Calculated properties

According to DFT-PBEsol, a Cl-for-Se substitution (ClSe) (next to 4 Ca) in BaCa2MgSe4 in Cmcm (1 out of 16) has a substitution energy of 0.00 eV.